crystal; space group; method; result
tetragonal Cu3Y4Sb8; I-42m, tetragonal; r2SCAN; "shortest Cu–Sb distance 2.59 Å; distance between nearest antimony atoms 3.06 Å; shortest Y–Cu distance 3.17 Å"
tetragonal CrAlNiO4; P41, tetragonal; r²SCAN+U; "shortest Al–O distance 1.88 Å; shortest Ni–O distance 1.96 Å; shortest Cr–O distance 1.97 Å"
orthorhombic Ir2YB2; Fddd, orthorhombic; r2SCAN; "shortest Ir–B distance 2.07 Å; shortest Y–B distance 2.97 Å"
tetragonal IrRh2Ti3; P4/mmm, tetragonal; r2SCAN; "shortest Ti–Rh distance 2.65 Å; shortest Ti–Ir distance 2.69 Å"
monoclinic C5H6MnN2O6; P21/c, monoclinic; r²SCAN+U+rVV10; "shortest O–H distance 0.98 Å; shortest N–H distance 1.02 Å; shortest C–H distance 1.08 Å; shortest C–O distance 1.25 Å; distance between nearest nitrogen atoms 1.32 Å; shortest C–N distance 1.34 Å"
tetragonal PtPd4Ca5; P4/mmm, tetragonal; r2SCAN; "shortest Ca–Pt distance 3.00 Å; shortest Ca–Pd distance 3.03 Å"
Au10Al2Bi; Fmmm; r2SCAN; "shortest Au–Al distance 2.63 Å; distance between nearest gold atoms 2.82 Å; shortest Au–Bi distance 2.98 Å"
monoclinic C8H6MoO3; P21/c, monoclinic; r²SCAN+rVV10; "shortest H–C distance 1.08 Å; shortest C–O distance 1.15 Å; shortest Mo–H distance 1.71 Å"
tetragonal Ga4ZnPt3Ba2; P-4m2, tetragonal; r2SCAN; "shortest Pt–Ga distance 2.59 Å; shortest Zn–Ga distance 2.60 Å; shortest Ba–Ga distance 3.44 Å"
orthorhombic NpCuFrSe3; Cmcm, orthorhombic; r²SCAN+rVV10; "shortest Cu–Se distance 2.42 Å; shortest Np–Se distance 2.81 Å; shortest Fr–Se distance 3.66 Å"
tetragonal Ir2BaAsP; I4mm, tetragonal; r2SCAN; "shortest Ir–P distance 2.34 Å; shortest Ir–As distance 2.48 Å; shortest Ba–P distance 3.39 Å"
tetragonal Cu3RhCa2Ge4; P-4m2, tetragonal; r2SCAN; "shortest Cu–Ge distance 2.41 Å; shortest Rh–Ge distance 2.45 Å; shortest Ca–Cu distance 3.15 Å"